Computed values

At the PBEsol+DMFT level, Fe2Pt3Ni2 (Cm) shows a largest lasting moment of a d shell in the paramagnet of 2.719 μB and a largest instantaneous moment of a d shell of 2.892 μB.

At the HSE level, LaBiS (P4/nmm) (-0.8% (001) biaxial strain) (remark: doubtful: the k-mesh, or the interpolation on it, may be too coarse) shows a density of states within about 0.2 eV of the Fermi level of 0.072 states/eV per atom.

According to r2SCAN+D4, CsHgZnSe<sub>2</sub> (Cmme) has a density of states within about 0.2 eV of the Fermi level of 0.630 states/eV per atom.

At the r²SCAN level, SmTeF (P4/nmm) shows a magnetic moment of 1.73 μB per atom.

At the GGA-PBEsol level, K2NaUCl6 (Fm-3m) shows a volume of 31.0 Å³ per atom.

According to M06-SX, Al<sub>2</sub>Te<sub>3</sub> (I4<sub>1</sub>md) has a computed band gap of 2.43 eV. In the lab, Al2Te3 (phase not stated) shows a band gap of 2.4 eV.

At the GGA-PBEsol level, WSe<sub>3</sub> (C2/m) shows a mean distance from the Se site to its first shell of neighbours of 2.476 Å.

At the PET-OMat-S (machine-learned potential) level, MnFe<sub>2</sub>In (P4/mmm) shows a lowest optical phonon at the zone centre (negative if imaginary) of 125.8 cm⁻¹.